{"compound": "NbW₂MoSe₈", "space_group": "Cm, No. 8", "system": "neutral Nb antisite on the W site (site 2 of 2), supercell of 24 atoms", "method": "HSEsol", "density of states within about 0.4 eV of the Fermi level [states/eV per atom]": 0.327}
{"compound": "Co₂PtPdSi₂", "space_group": "P4mm, No. 99", "system": "neutral Si-site vacancy (next to 4 Co, 1 Pd and 4 Pt), supercell of 24 atoms", "method": "r2SCAN", "density of states within about 0.4 eV of the Fermi level [states/eV per atom]": 0.623, "spin polarisation near the Fermi level [%]": -46.47, "net spin moment of the cell [μB]": 7.869, "largest spin moment on one atom [μB]": 1.576}